DFT results

With RPBE, we obtain for Cl diffusion along the coincidence interface of Cu(001) with TiN(001) (13:9 lattice match, 33.7° rotation, strains of 1.5% and 1.5% in TiN) (remark: the same calculation in r2SCAN missed its lab check; an idealized interface) an excess energy of Cl on a substitutional site over the most favorable Cl configuration there of 0.02 eV, a substitutional chlorine–copper vacancy pair energy relative to the most stable chlorine state there of 0.00 eV and a relative energy of the Cl interstitial or interstitialcy, referenced to the most stable Cl state there of 0.37 eV.